Computed values

At the transition-state theory on r2SCAN+rVV10 level, the reaction N-Hf(C5H5)(NMe2)2* + N2H4 → N-Hf(C5H5)(NMe2)(NHNH2)* + HNMe2 (co-reactant's ligand exchange; following N-H* + HfCp(NMe2)3 → N-Hf(C5H5)(NMe2)2* + HNMe2; the grafted Hf is bonded to one NH of the surface) on β-Si$_{3}$N$_{4}$(0001) bearing 6.0 NH$_{2}$ groups and 6.0 NH groups per nm² (periodic surface cell, 1.50 nm²) (remark: this method missed its lab check on barriers) shows a log10 of the rate coefficient in s⁻¹ for crossing the barrier out of the adsorbed state at 300 °C of 5.2 and a log10 of the rate coefficient in s⁻¹ for crossing the barrier out of the adsorbed state at 400 °C of 6.3.